compound, symmetry, system, method, remark, result
Au2Ag, Immm, "(010) surface plane, 10.2 Å thick layer", EAM (force field), -, surface energy per unit area 1.03 J/m2
rock-salt CsBr, Fm-3m, "neutral Cs vacancy, 32-atom cell", GGA-PBEsol, -, average nearest-neighbor outward relaxation at the defect site 0.155 Å; maximum displacement of a host atom from its unrelaxed position 0.155 Å
AlSc3YN5, Imm2, "N-site C (site 2 of 5), 10% C substitution", AM05, doubtful, M_tot per cell 0.439 μ_B; maximum local spin moment 0.244 μ_B
GeSi4C, Imm2, "neutral interstitial H, supercell size: 30 atoms, reference: pure elements", SevenNet-l3i5 (machine-learned potential), doubtful: it relaxed to a cell whose proportions differ from the given one's by over 8%, energy of formation 0.04 eV
Ni2RuSi6, Immm, "(110) surface plane, 9.5 Å thick layer", GGA-PBE, -, average nearest-neighbor distance 2.349 Å; slab thickness between the outermost nuclei 7.679 Å; minimum nearest-neighbour distance 2.324 Å
NiPtCoFe, P2/m, "Fe-site Zn, 12.5% Zn substitution", GGA-PBEsol, -, "lattice parameter along the a axis 4.349 Å; cell parameter along the b axis 2.633 Å; lattice constant c 4.404 Å; doped-site bond distance d_avg, averaged over the 12 nearest neighbours 2.600 Å; relative change in volume per atom 0.293 %"
PtZrSi2, Pmn21, "(010) surface plane, 11.6 Å thick layer", GGA-PBE, -, density of states within about 0.2 eV of the Fermi energy 0.415 states/eV per atom
AlScYN3, P3m1, "(11-20) surface plane, 9.5 Å thick layer", GGA-PBEsol, -, surface energy per unit area 2.08 J/m2